With DFT (r2SCAN), we obtain for YRh2Au intermetallic [P4/mmm] an interband ε2 (0.5 eV) of 33, an interband ε2 (0.75 eV) of 29, an interband ε2 (1 eV) of 31, an interband ε2 (1.25 eV) of 28, an interband ε2 (1.5 eV) of 21 and an interband ε2 (2 eV) of 17.